Computed values

crystal & space group & functional & calculated E$_{gap}$ [eV] \\
\hline
2H-VS2 & P63/mmc & hybrid DFT (HSE06) & 0.64 \\
Y$_{6}$CoS$_{4}$ & Cmcm & hybrid DFT (HSE06) & 0.00 \\
MnPo$_{2}$O$_{6}$ & P2$_{1}$/c & hybrid DFT (HSE06) & 3.33 \\
GaUBr5 & C2/c & hybrid DFT (HSE06) & 2.60 \\